When a Cu-for-Sn substitution in rutile SnO$_2$ (P4$_2$/mnm, no. 136) (total spin moment of 2 μB in the -1 charge state and 1 μB in the -2 charge state) is calculated with r²SCAN (remark: one charge would lose its carrier to a band; such values missed their lab check), the Franck–Condon energy E$_{FC}$ in final charge state -1, from the ground-state geometry of initial charge state -2 is 0.72 eV, the Huang–Rhys factor for lattice relaxation after the charge-state change -2 → -1, evaluated in charge state -1 is 13, the effective phonon energy ħΩ in charge state -1, along the -1/-2 configuration coordinate is 47 meV, the effective phonon energy ħΩ in charge state -2, along the -1/-2 configuration coordinate is 45 meV and the emission FWHM at 0 K for hole capture in charge state -2 is 0.47 eV. We ran HSE06 on a B-for-C substitution paired with a Si vacancy in 4H-SiC (Si at the h site, C at the k site, total moment 1 μB for q = +2 and 0 μB for q = +1, metastable geometry for q = +1) (remark: it has rearranged away from the named sites; a lower state was found; one charge is never the lowest (negative U); the same atoms are lower as another defect; such values missed their lab check) and found that its Franck–Condon energy E$_{FC}$ in final charge state +2, from the ground-state geometry of initial charge state +1 is 0.30 eV, its Huang–Rhys factor for lattice relaxation after the charge-state change +1 → +2, evaluated in charge state +2 is 4.9, its effective phonon energy ħΩ in charge state +2, along the +2/+1 configuration coordinate is 51 meV, its Franck–Condon energy E$_{FC}$ in final charge state +1, from the ground-state geometry of initial charge state +2 is 0.35 eV, its Huang–Rhys factor for lattice relaxation after the charge-state change +2 → +1, evaluated in charge state +1 is 5.6 and its effective phonon energy ħΩ in charge state +1, along the +2/+1 configuration coordinate is 55 meV. When F on O's site next to interstitial F in InGaZnO4 (P2/m) (with its cations ordered, on the O site with 2 Ga + 2 Zn neighbours at a mean 1.99 Å, net spin 1 μB at charge +1 and 0 μB at charge 0) is calculated with HISS (remark: such values missed their lab check), the Franck–Condon energy E$_{FC}$ in final charge state +1, from the ground-state geometry of initial charge state 0 is 1.23 eV, the Huang–Rhys factor for lattice relaxation after the charge-state change 0 → +1, evaluated in charge state +1 is 45, the effective phonon energy ħΩ in charge state +1, along the +1/0 configuration coordinate is 24 meV, the Franck–Condon energy E$_{FC}$ in final charge state 0, from the ground-state geometry of initial charge state +1 is 1.85 eV, the Huang–Rhys factor for lattice relaxation after the charge-state change +1 → 0, evaluated in charge state 0 is 50 and the effective phonon energy ħΩ in charge state 0, along the +1/0 configuration coordinate is 34 meV. When As on O's site in wurtzite ZnO (P63mc) (net spin 0 μB at charge +3 and 1 μB at charge +2) is calculated with HSE06 (remark: it has rearranged away from the named sites; the same atoms are lower as another defect; a lower electronic state was found; one charge is never the lowest (negative U); such values missed their lab check), the Franck–Condon energy E$_{FC}$ in final charge state +3, from the ground-state geometry of initial charge state +2 is 1.82 eV. We ran HISS on a Rh-for-Ga substitution in CuAu-type InGaAs$_2$ (total spin moment of 1 μB in the +1 charge state and 2 μB in the 0 charge state) (remark: the spin is unsure; from an extrapolated curve; such values missed their lab check) and found that its Franck–Condon energy E$_{FC}$ in final charge state +1, from the ground-state geometry of initial charge state 0 is 0.16 eV and its Huang–Rhys factor for lattice relaxation after the charge-state change 0 → +1, evaluated in charge state +1 is 12. We ran HSE06 on substitutional As paired with Cl at an interstitial site in Si (total spin moment of 1 μB in the +1 charge state and 0 μB in the 0 charge state, with a metastable structure in the +1 charge state) (remark: it has rearranged away from the named sites; one charge is never the lowest (negative U); such values missed their lab check) and found that its Franck–Condon energy E$_{FC}$ in final charge state +1, from the ground-state geometry of initial charge state 0 is 0.27 eV, its Huang–Rhys factor for lattice relaxation after the charge-state change 0 → +1, evaluated in charge state +1 is 16, its effective phonon energy ħΩ in charge state +1, along the +1/0 configuration coordinate is 16 meV, its Franck–Condon energy E$_{FC}$ in final charge state 0, from the ground-state geometry of initial charge state +1 is 0.31 eV, its Huang–Rhys factor for lattice relaxation after the charge-state change +1 → 0, evaluated in charge state 0 is 17 and its effective phonon energy ħΩ in charge state 0, along the +1/0 configuration coordinate is 18 meV. We ran r²SCAN on a Ta-for-Ga substitution in GaP (total spin moment of 2 μB in the 0 charge state and 1 μB in the -1 charge state) (remark: the spin is unsure; such values missed their lab check) and found that its Franck–Condon energy E$_{FC}$ in final charge state 0, from the ground-state geometry of initial charge state -1 is 0.07 eV, its Huang–Rhys factor for lattice relaxation after the charge-state change -1 → 0, evaluated in charge state 0 is 2.7, its effective phonon energy ħΩ in charge state 0, along the 0/-1 configuration coordinate is 22 meV, its Franck–Condon energy E$_{FC}$ in final charge state -1, from the ground-state geometry of initial charge state 0 is 0.07 eV, its Huang–Rhys factor for lattice relaxation after the charge-state change 0 → -1, evaluated in charge state -1 is 2.6 and its effective phonon energy ħΩ in charge state -1, along the 0/-1 configuration coordinate is 22 meV. We ran r²SCAN on a Hf-for-Si substitution paired with F at an interstitial site in alpha-quartz SiO$_2$ (total spin moment of 0 μB in the +1 charge state and 1 μB in the 0 charge state, with a metastable structure in the +1 charge state) (remark: the same atoms are lower as another defect; one charge would lose its carrier to a band; such values missed their lab check) and found that its Franck–Condon energy E$_{FC}$ in final charge state 0, from the ground-state geometry of initial charge state +1 is 3.52 eV. When a Ga vacancy paired with H at an interstitial site in beta-Ga$_2$O$_3$ (C2/m, no. 12) (4-fold O-coordinated Ga site, mean distance 1.84 Å, total magnetic moment 1 μB for q = -1 and 0 μB for q = -2, metastable configuration for q = -2) is calculated with DD-r2SCAN (remark: such values missed their lab check), the Franck–Condon energy E$_{FC}$ in final charge state -1, from the ground-state geometry of initial charge state -2 is 1.34 eV, the Huang–Rhys factor for lattice relaxation after the charge-state change -2 → -1, evaluated in charge state -1 is 32, the effective phonon energy ħΩ in charge state -1, along the -1/-2 configuration coordinate is 37 meV, the Franck–Condon energy E$_{FC}$ in final charge state -2, from the ground-state geometry of initial charge state -1 is 1.38 eV, the Huang–Rhys factor for lattice relaxation after the charge-state change -1 → -2, evaluated in charge state -2 is 30 and the effective phonon energy ħΩ in charge state -2, along the -1/-2 configuration coordinate is 41 meV. When a Si-for-Hf substitution paired with a Si-for-Hf substitution in m-HfO$_2$ (total spin moment of 1 μB in the -1 charge state and 0 μB in the -2 charge state) is calculated with r²SCAN (remark: one charge is never the lowest (negative U); such values missed their lab check), the Franck–Condon energy E$_{FC}$ in final charge state -1, from the ground-state geometry of initial charge state -2 is 1.20 eV, the Huang–Rhys factor for lattice relaxation after the charge-state change -2 → -1, evaluated in charge state -1 is 26, the effective phonon energy ħΩ in charge state -1, along the -1/-2 configuration coordinate is 40 meV, the Franck–Condon energy E$_{FC}$ in final charge state -2, from the ground-state geometry of initial charge state -1 is 0.98 eV, the Huang–Rhys factor for lattice relaxation after the charge-state change -1 → -2, evaluated in charge state -2 is 23 and the effective phonon energy ħΩ in charge state -2, along the -1/-2 configuration coordinate is 36 meV. When a vacancy of W in 2H-WS2 (P63/mmc) (net spin 0 μB at charge 0 and 1 μB at charge -1) is calculated with HISS (remark: such values missed their lab check), the Franck–Condon energy E$_{FC}$ in final charge state 0, from the ground-state geometry of initial charge state -1 is 0.09 eV, the Huang–Rhys factor for lattice relaxation after the charge-state change -1 → 0, evaluated in charge state 0 is 5.0, the effective phonon energy ħΩ in charge state 0, along the 0/-1 configuration coordinate is 18 meV, the Franck–Condon energy E$_{FC}$ in final charge state -1, from the ground-state geometry of initial charge state 0 is 0.08 eV, the Huang–Rhys factor for lattice relaxation after the charge-state change 0 → -1, evaluated in charge state -1 is 4.6 and the effective phonon energy ħΩ in charge state -1, along the 0/-1 configuration coordinate is 18 meV. When the Al–vacancy pair in diamond (C) (total spin moment of 0 μB in the +1 charge state and 1 μB in the 0 charge state) is calculated with HISS (remark: such values missed their lab check), the Franck–Condon energy E$_{FC}$ in final charge state +1, from the ground-state geometry of initial charge state 0 is 0.26 eV, the Huang–Rhys factor for lattice relaxation after the charge-state change 0 → +1, evaluated in charge state +1 is 3.8, the effective phonon energy ħΩ in charge state +1, along the +1/0 configuration coordinate is 69 meV, the Franck–Condon energy E$_{FC}$ in final charge state 0, from the ground-state geometry of initial charge state +1 is 0.27 eV, the Huang–Rhys factor for lattice relaxation after the charge-state change +1 → 0, evaluated in charge state 0 is 3.5 and the effective phonon energy ħΩ in charge state 0, along the +1/0 configuration coordinate is 78 meV.